[r2SCAN+rVV10] Ba_Al at the 180° domain wall parallel to (11-20) in hexagonal wurtzite AlN, wall: armchair IDB, defect charge: -1, wall area per defect: 107 Å²: minimum Ba bond length at the lowest-energy domain-wall site = 2.40 Å, QTAIM (Bader) net charge of Ba at its lowest-energy position at the domain wall = 1.27 e, shortest bond length of Ba in the energetically favoured domain = 2.40 Å, AIM charge of Ba (Bader partitioning) in the domain of lowest energy = 1.27 e